Q: What does DFT-HSE06 give for O-vacancy defect near the interface of an amorphous SiO2 film on amorphous InGaZnO4 (model #2) (distance to interface 2 = 5.7 Å, in a-SiO2, Si coordination number 2) (remark: one site in one model; shallow levels aren't counted)?
A: The stable charge with the Fermi level at the VBM of amorphous InGaZnO4 is 2 e and the stable charge with the Fermi level at the CBM of amorphous InGaZnO4 is 0.00 e.